First-principles data

Task: estimate the DFT (PBE) result for F substituting for O (next to 4 Zn) in MgCdZn2O4 (P3m1) (1 in 16).
Answer: calculated widest band gap in the vicinity of the Fermi level 0.298 eV and calculated E_gap (HOMO-LUMO) 0.000 eV

Q: What does PBE0 give for the neutral selenium vacancy in MgPbSeTe (R3m) (28-atom supercell)?
A: The calculated widest band gap in the vicinity of the Fermi level is 2.049 eV and the calculated E_gap (HOMO-LUMO) is 2.049 eV.